Simulation summary

r2SCAN+rVV10 predicts that the band of the C-C stretch of CH2 bonded to two C (mixed with the rock of CH2 bonded to two C; wag of CH2 bonded to two C; the highest in wavenumber of 4 such; one mode per cell) at the reacting site after the step O-H* + Ir(EtCp)(cod) → O-Ir(cod)* + EtCpH (cod = 1,5-cyclooctadiene) on α-cristobalite SiO2(101) surface with 4.9 single silanol groups per nm² (1.6 nm² cell) (remark: such values missed their lab check in r2SCAN+rVV10; the product may have lower forms) has a band position (harmonic approximation) of 1099 1/cm.